| crystal | symmetry | method | E_f [eV/atom] |
|---|---|---|---|
| V3W13 | Amm2 | r²SCAN | -0.07 |
| Mg2B | R-3m | r²SCAN | -0.07 |